First-principles data

| compound | symmetry | case | theory | ordering energy ΔE_ord from a machine-learned interatomic potential, in cells optimised with that potential and not with DFT [meV atom⁻¹] |
|---|---|---|---|---|
| ScMnBe4 | F-43m | pair: Mn Sc | a learned potential, in random cells that it relaxed and DFT didn't | 60 |
| monoclinic Ir₂FeNaO₈ | P2/c | pair: Fe Na | a learned potential, in random cells that it relaxed and DFT didn't | 31 |